[LDA] Ta₅Nb₂ (R3̄m, rhombohedral): volume = 17.3 Å³ per atom
[LDA] CuAgB2S2Se2 (C2), +1.6% biaxial strain in the (010) plane: volume = 16.0 Å³ per atom
[CHGNet 0.3.0 (machine-learned potential)] Ru₂Co₂Ni (P2/m, monoclinic), (001) in-plane biaxial strain of -3%: volume = 11.9 Å³ per atom
[r²SCAN-L] BaAg₂Ga₂ (I4/mmm, tetragonal): volume = 23.8 Å³ per atom
[HSE06+D3(BJ)] InSiS₃ (C2/m, monoclinic): volume = 21.0 Å³ per atom
[SevenNet-0 (machine-learned potential)] K₂Ag₂ThS₄ (C2/m, monoclinic), [100] axis strained uniaxially by -1.6%: volume = 25.6 Å³ per atom
[PBEsol] LaIrH₆ (R3̄m, rhombohedral), (112̄0) in-plane biaxial strain of +2.4%: volume = 9.3 Å³ per atom
[optB88-vdW] MoCuAl₂ (P4/mmm, tetragonal): volume = 14.4 Å³ per atom